At the DFT-PBEsol level, ZnSnSSe (R-3m) shows a density of states within about 0.2 eV of the Fermi level of 0.118 states/eV per atom, a shear modulus (Hill average) of 21.84 GPa, a Young's modulus (Hill average) of 59.41 GPa, an elastic constant C11 of 94.30 GPa, an elastic constant C12 of 61.78 GPa and an elastic constant C13 of 55.84 GPa.
At the r2SCAN+D3(BJ) level, Hf3S2Se2Te2 (P3m1) (-2.25% biaxial strain in the (0001) plane) shows a density of states within about 0.2 eV of the Fermi level of 0.207 states/eV per atom, an energy relative to the unstrained cell of 11.16 meV/atom and a mean in-plane stress, positive in tension of -3.016 GPa.
At the DFT (r2SCAN) level, Hf2Sn (Cmmm) shows a density of states within about 0.2 eV of the Fermi level of 0.611 states/eV per atom.
According to DFT (LDA), ScRhAu4 (C2/m) has a density of states within about 0.2 eV of the Fermi level of 0.544 states/eV per atom.
According to AM05, LaZrCu2Sb2 (P-3m1) (remark: doubtful: the average over energy may be far from the value at the Fermi level itself, and can even change the other way) has a density of states within about 0.2 eV of the Fermi level of 0.437 states/eV per atom.
According to DFT-PBEsol, SrAg2Zn2 (I4/mmm) has a density of states within about 0.2 eV of the Fermi level of 0.457 states/eV per atom, a Drude plasma energy (mean over directions) of 5.907 eV, a Drude plasma energy (in the basal plane) of 5.958 eV, a Drude plasma energy (along c) of 5.802 eV, a resistivity times mean free path, ρλ (mean over directions) of 11.76 10⁻¹⁶ Ω m² and a resistivity times mean free path, ρλ (in the basal plane) of 11.41 10⁻¹⁶ Ω m².
At the r2SCAN-L level, BaAu2BAs (I4mm) shows a density of states within about 0.2 eV of the Fermi level of 0.309 states/eV per atom.
At the hybrid DFT (HSE06) level, TiMo (I4/mmm) shows a density of states within about 0.2 eV of the Fermi level of 0.937 states/eV per atom.
According to DFT-PBEsol, ordered Al2As0.5Sb0.5Bi (P2/m) (remark: doubtful) has a density of states within about 0.2 eV of the Fermi level of 0.468 states/eV per atom.
According to hybrid DFT (HSE06), Li2AuAs (P63/mmc) has a density of states within about 0.2 eV of the Fermi level of 0.063 states/eV per atom, a shear modulus (Hill average) of 23.68 GPa, a Young's modulus (Hill average) of 62.21 GPa, an elastic constant C11 of 122.5 GPa, an elastic constant C12 of 83.66 GPa and an elastic constant C13 of 10.86 GPa.
At the DFT (r2SCAN) level, AgInS2 (silver indium sulfide) (R3m) shows a density of states within about 0.2 eV of the Fermi level of 0.149 states/eV per atom.
According to HSE12s+SOC, TaAl (P-6m2) has a density of states within about 0.2 eV of the Fermi level of 0.333 states/eV per atom and a mean Fermi velocity of 6.805 10⁵ m/s.